Within HSE06, H interstitial defect in the vicinity of the nitrided SiO2/4H-SiC{0001} polar-face interface (2.1 Å into the 4H-SiC from interface 2, the C face, (000-1), of 4H-SiC against nitrided SiO2, bonded to 1 C at charge +1, bonded to 1 C at charge -1) (remark: one site in one model; this method missed its lab check) is found to have a 0/-1 trap level above the valence band edge of amorphous SiO2 of 3.85 eV and an E_CBM(a-SiO2) − ε(0/-1) of 3.62 eV. Within HSE06, an O vacancy near the interface of monoclinic HfO2(001) on amorphous SiO2 (3.4 Å into the amorphous SiO2 from interface 1, at a site bonded to 2 Si) (remark: one site in one model; one charge is only metastable; this method missed its lab check) is found to have a 0/-2 trap level above the valence band edge of amorphous SiO2 of 6.39 eV, an E_CBM(a-SiO2) − ε(0/-2) of 1.08 eV, an E_t − E_V (-1/-2, m-HfO2) of 5.75 eV, a (-1/-2) CTL below the CBM of m-HfO2 of -0.07 eV, a -1/-2 trap level above the valence band edge of amorphous SiO2 of 6.30 eV and an E_CBM(a-SiO2) − ε(-1/-2) of 1.17 eV.